First-principles data

crystal & case & functional & remark & calculated band gap of the thin slab before the reaction step, including surface states [eV] & vacuum-referenced highest occupied eigenvalue of the slab prior to the step [eV] & E$_{LUMO}$ − E$_{vac}$ of the slab before reaction [eV] & calculated energy gap E$_g$ of the thin slab with its surface states at the transition state [eV] & calculated band gap E$_g$ of the thin slab after reaction (surface states included, any gas-phase product removed) [eV] & E$_{HOMO}$ − E$_{vac}$ of the slab (after the step, any gaseous product desorbed) [eV] \\
\hline
hydrogen-passivated Si$_{0.5}$Ge$_{0.5}$(100)-2×1 surface with a single H bonded to every dimer atom & etch step (*Ge)2(*GeH)Si(OH) + H2O(g) + H2O(g) → (*Ge)(*GeH)Si(OH)2 + *GeH + H2O(g) (H2O breaking the Si-Ge back bond, with a second H2O as the proton's relay), Si site with initial bond lengths Si-O 1.66 Å and Si-Ge 2.39, 2.39, 2.46 Å, breaking the 2.39 Å bond, 1.22 nm² cell & HSE06-D3(BJ)//r2SCAN+rVV10 & its k-points omit Γ, so the gap may be too wide; one random arrangement of the alloy & 2.03 & -5.14 & -3.10 & 1.85 & 2.13 & -5.17 \\